DFT results

scheelite-type UGeO₄ by r2SCAN+U => uranium phonon band centre 125 1/cm, germanium phonon band centre 291 1/cm, oxygen phonon band centre 440 1/cm